1. AgAlCl4 (silver tetrachloroaluminate) (space group C2/m): rev-vdW-DF2 mean electron mass 0.38 electron masses
2. Ga2In3P4As (space group Imm2): DFT (LDA) mean electron mass 0.05 electron masses
3. ScAlO3 (scandium aluminate) (space group R-3): DFT-PBE mean electron mass 2.67 electron masses
4. AlGaAsSb (space group R3m): DFT (LDA) (remark: doubtful) mean electron mass 0.10 electron masses